DFT results

Formula, Symmetry, Method, Calculated min. direct gap [eV]
HfRuI6, #162, r2SCAN+rVV10, 1.431
KBaTeF, #129, HSE06, 2.967